Simulation summary

hybrid DFT (HSE06) run on 4H-silicon carbide, Pt at the Si position, 4H polytype, charge -2, spin 1, on the hexagonal site of Si, about C3v symmetry, nucleus: Si with 4 C at 1.82 to 1.91 Å, 3.1 Å from the atom with the most spin, mean of 3 alike (remark: the ground state is unsure; the isotropic part lacks core polarization) finished: ²⁹Si principal hyperfine coupling constant (smallest in magnitude) = 3.79 MHz, middle principal silicon-29 HFC value by magnitude = 4.70 MHz, silicon-29 hyperfine interaction along the principal axis of strongest coupling = 5.23 MHz